DFT results

r²SCAN on HSE06 geometries predicts that N on O's site in bixbyite In2O3 [Ia-3] (charge +3, spin 1, about C1 symmetry) has a net spin on all the In atoms of 0.05 electrons, a net spin on all the N atoms of 1.20 electrons and a net spin on all the O atoms of 0.76 electrons.
r²SCAN on HSE06 geometries predicts that the point defect O_P in indium phosphide (spin-1/2 center with charge 0 and near-T_d symmetry) has a net spin on all the In atoms of 0.47 electrons, a net spin on all the O atoms of 0.09 electrons and a net spin on all the P atoms of 0.44 electrons.